Computed values

Compound & Case & Functional & Remark & ¹⁷⁷Hf A-tensor eigenvalue of smallest magnitude [MHz] & ¹⁷⁷Hf principal hyperfine coupling constant (middle by magnitude) [MHz] & Largest-magnitude principal value of the ¹⁷⁷Hf hyperfine tensor [MHz] \\
\hline
ferroelectric orthorhombic hafnium(IV) oxide & Hf-site Zr, charge -1, spin 1/2, about C1 symmetry, nucleus: Hf with 7 O at 2.05 to 2.23 Å, 3.39 Å from the atom with the most spin & HSE & hardly checked against measurements for such a metal; the electron may be partly the host's own; the isotropic part lacks core polarization & -3.32 & -5.43 & -6.16 \\